Computed values

According to DFT-r2SCAN, Ba2Sr5Au4 [C2/m, No. 12] has a field gradient's asymmetry (Ba) of 0.15.
According to DFT-r2SCAN, Y3Mg3RhAu2 [P-62m, No. 189] has a field gradient's asymmetry (Y) of 0.23.
According to r2SCAN+rVV10, CsMo3Te3 [P63/m, No. 176] has a field gradient's asymmetry (Mo) of 0.40.
According to DFT-r2SCAN, Y6MgZn [I4/mmm, No. 139] has a field gradient's asymmetry (Mg) of 0.00.
At the DFT-r2SCAN level, Ca2CoPt4Ge3 [P-4m2, No. 115] shows a field gradient's asymmetry (Ca) of 0.36, a field gradient Vzz (Co) of -1.30 ×10²¹ V/m² and a field gradient's asymmetry (Co) of 0.00.
According to DFT-r2SCAN, VRhIr [Cmcm] has a field gradient's asymmetry (Rh) of 0.81.
According to DFT-r2SCAN, Y4GaSn [C2/c, No. 15] has a field gradient's asymmetry (Ga) of 0.12 and a field gradient's asymmetry (Sn) of 0.17.
At the r2SCAN+rVV10 level, the 121Sb Mössbauer spectrum of CaLaSb [I4/mmm, No. 139] shows a field gradient's asymmetry (Sb) of 0.00.
At the DFT-r2SCAN level, Ni2Rh4IrPt2 [C2/m, No. 12] shows a field gradient's asymmetry (Ni) of 0.08, a field gradient Vzz (Ir) of -5.37 ×10²¹ V/m² and a field gradient's asymmetry (Ir) of 0.82.
According to DFT-r2SCAN, La2NiIr2 [Immm] has a field gradient's asymmetry (La) of 0.23.
At the r2SCAN+rVV10 level, BaAu2GeSe3S [P1, No. 1] shows a field gradient's asymmetry (Ge) of 0.50.
According to DFT-r2SCAN, La2Ag3Au4 [Fmmm, No. 69] has a field gradient's asymmetry (La) of 0.04, a field gradient Vzz (Au) of -13.7 ×10²¹ V/m² and a field gradient's asymmetry (Au) of 0.81.
At the DFT-r2SCAN level, AgAu5Al2 [Immm, No. 71] shows a field gradient's asymmetry (Ag) of 0.07.
At the DFT-r2SCAN level, Pd2Pt3Cu2 [C2/m, No. 12] shows a field gradient's asymmetry (Pd) of 0.18.
At the DFT-r2SCAN level, YRh2Pt3 [Cmmm, No. 65] shows a field gradient's asymmetry (Rh) of 0.92.
According to DFT-r2SCAN, Ni14RhAu [Amm2, No. 38] has a field gradient's asymmetry (Rh) of 0.86, a field gradient Vzz (Au) of -8.81 ×10²¹ V/m², a field gradient's asymmetry (Au) of 0.43, a quadrupole coupling size (Au) of 116 MHz and a highest NQR line (Au) of 60.0 MHz.
According to DFT-r2SCAN, BaPt3GaSi [Cmcm] has a field gradient's asymmetry (Ba) of 0.43.
At the DFT-r2SCAN level, K2Tl2OsO6 [C2/m] shows a field gradient's asymmetry (Tl) of 0.30.
At the DFT-r2SCAN level, CoRhIr [Imm2, No. 44] shows a field gradient's asymmetry (Rh) of 0.55.
At the DFT-r2SCAN level, CoRhIr2 [I-4m2] shows a field gradient's asymmetry (Co) of 0.15.
At the DFT-r2SCAN level, Ir2GeSi [P21/m] shows a field gradient's asymmetry (Si) of 0.30.
According to DFT-r2SCAN, Rh2Pt5 [C2/m] has a field gradient's asymmetry (Rh) of 0.70.
At the DFT-r2SCAN level, Ti2CoNiIr2Ga2 [P-4m2, No. 115] shows a field gradient's asymmetry (Ni) of 0.00, a quadrupole coupling size (Ni) of 0.172 MHz and a highest NQR line (Ni) of 0.086 MHz.
At the DFT-r2SCAN level, CoIr3 [Imm2, No. 44] shows a field gradient's asymmetry (Co) of 0.67.